DFT results

[DFT-PBEsol] Ag3AsO3 (R3c), +2% biaxial strain in the (0001) plane: atomic volume = 14.0 Å³/atom
[DFT-PBEsol] LiVOS (P3m1) (remark: doubtful): electronic DOS in a window of about ±0.2 eV centered on the Fermi energy = 0.290 states/eV per atom
[AM05] Ti₂VCu₃ intermetallic (P3m1), at 4 GPa: atomic volume = 12.9 Å³/atom
[MACE-MPA-0 (machine-learned potential)] InGaPSb (R3m), -0.75% biaxial strain in the (0001) plane: ΔE vs. the undeformed cell = 1.160 meV atom⁻¹, mean in-plane normal stress in the tension-positive convention = -0.894 GPa
[DFT-PBEsol] GeSe, free-standing 2D crystal (remark: without LO-TO splitting): highest optical phonon frequency at Γ = 239 cm-1
[PBE0@PBE] Na₂Si₂O₅ (P4/mmm): theoretical smallest valence-to-conduction band gap at the same k-point = 5.224 eV
[DFT-PBEsol] Rb₄GeS₄ (P4̄3m), -4.5% biaxial strain in the (001) plane: volumetric mass density = 3.399 g/cc, avg. NN distance rNN = 2.666 Å, minimum distance from Ge to its nearest neighbors = 2.233 Å, distance from germanium to the furthest atom in its first coordination sphere = 2.233 Å, perpendicular strain ε⊥ along the (001) normal = 2.863 %
[DFT-PBEsol] K₃B₂Nb₃O₁₂ (P31m), +1.6% biaxial strain in the (0001) plane: electron band mass = 0.54 m_e
[r²SCAN+rVV10] ZnCdPbO₃ (zinc cadmium lead oxide) (P4mm), on the lattice of ZnCdSnO3: avg. NN distance rNN = 2.138 Å, mean distance d_avg of the 4 nearest atoms from the Pb site = 2.334 Å
[HSEsol] Au6CdZrSe6 (R3), at 2 GPa: theoretical energy band gap = 1.09 eV
[DFT-r2SCAN] ordered ThNBr₀.₅Cl₀.₅ (P2₁/m), -1.5% biaxial strain in the (001) plane: ΔE vs. the undeformed cell = 3.886 meV atom⁻¹, mean in-plane normal stress in the tension-positive convention = -2.093 GPa
[DFT-r2SCAN] rock-salt HfC (Fm-3m), -3% biaxial strain in the (110) plane: atomic volume = 11.9 Å³/atom
[DFT-PBEsol] NaBH₄ (P4₂/nmc), started as P42/nmc: lowest optical-branch frequency at the BZ center (negative for an imaginary mode) = 106.0 cm-1, mean high-frequency relative permittivity = 2.664, static refractive index n(0) averaged over directions = 1.632, birefringence Δn (ne − no) = -0.025 [expt.: NaBH4 (Fm-3m): refractive index = 1.542 (at 589 nm, 298 K)]
[WC] Cs₃Cl₂Br (Immm) (remark: doubtful): mh* (harmonic average over directions) = 1.614 m_e
[DFT-PBEsol] zinc-blende ZnS (F4̄3m), +3% shear strain between [110] and [001]: lowest optical-branch frequency at the BZ center (negative for an imaginary mode) = 276.7 cm-1
[PBE+D3(BJ)] Ga2SeS (P63mc), +2% uniaxial strain along [1-100], other dimensions held: electron band mass = 0.15 m_e
[DFT-PBEsol] TaW₂Mo₃N₆ (tantalum tungsten molybdenum nitride) (P3m1), +0.75% biaxial strain in the (11-20) plane: atomic volume = 11.8 Å³/atom
[DFT-r2SCAN] ordered HfSe₀.₂₅S₁.₇₅, free-standing 2D crystal: CBM depth below vacuum = 5.13 eV
[DFT (LDA)] PrOCl (P4/nmm), +3% biaxial strain in the (001) plane: electronic DOS in a window of about ±0.2 eV centered on the Fermi energy = 3.519 states/eV per atom, spin polarization near EF = 100 %, max. atomic spin moment ms = 1.907 Bohr magnetons, ΔE vs. the undeformed cell = 13.16 meV atom⁻¹, mean in-plane normal stress in the tension-positive convention = 3.634 GPa
[GW (G₀W₀@PBE)] Cu2ScAlO4 (P-3m1): theoretical energy band gap = 2.98 eV
[DFT-PBEsol] ordered GaAs₀.₇₅P₀.₂₅ (Cm), -2% biaxial strain in the (001) plane: a = 14.41 Å, b-axis lattice constant = 3.874 Å, length of lattice vector c = 6.869 Å, volumetric mass density = 5.182 g/cc, avg. NN distance rNN = 2.384 Å, minimum distance from Ga to its nearest neighbors = 2.355 Å
[GFN1-xTB (tight binding)] MoZrS₄ (molybdenum zirconium sulfide) (Cmmm) (remark: doubtful: it relaxed to a cell whose proportions differ from the given one's by over 8%): atomic volume = 21.1 Å³/atom
[HSE06@PBE] AlB₃N₄ (Pmm2): theoretical energy band gap = 3.93 eV
[DFT-PBE] MgHg₂SeTe₂ (P3m1): C44 = 11.45 GPa, Voigt-Reuss-Hill Poisson ratio ν_VRH = 0.344, longitudinal sound velocity vl (polycrystalline) = 2.920 km/s, transverse sound velocity vt of the polycrystalline aggregate = 1.425 km/s, ΘD (elastic) = 147.3 K